Within PBEsol, cubic Li₂PtCd in F4̄3m, cubic is found to have a lowest optical phonon at the zone centre (negative if imaginary) of 133.6 cm⁻¹.
Within PBE, GaAlSb2 in Ima2 is found to have a density of 4.688 g/cm³, a mean distance to the nearest neighbour of 2.693 Å, a lattice constant a of 8.800 Å, a lattice constant b of 8.800 Å and a lattice constant c of 12.45 Å.
Within rev-vdW-DF2, trigonal Bi₂SbTe₃ in P3̄m1, trigonal is found to have a computed band gap of 0.00 eV.
hexagonal AlB₃N₄ in P6̄m2, hexagonal (at 2 GPa) was studied in rev-vdW-DF2, where its density of states within about 0.4 eV of the Fermi level equals 0.152 states/eV per atom.
hexagonal TaCrN₂ in P6̄, hexagonal was studied in LDA (remark: doubtful: it includes the strain energy of another functional's geometry), where its formation energy equals -0.98 eV per atom.
trigonal ZnPbSSe in P3m1, trigonal (at 1.5 GPa) was studied in PET-OMAD-S (machine-learned potential), where its volume equals 26.7 Å³ per atom.
Within LDA, monoclinic IrCo₄Ni₂ in Cm, monoclinic is found to have a computed band gap of 0.00 eV.
Within CHGNet 0.3.0 (machine-learned potential), orthorhombic VWO₅ in Amm2, orthorhombic is found to have a volume of 13.3 Å³ per atom.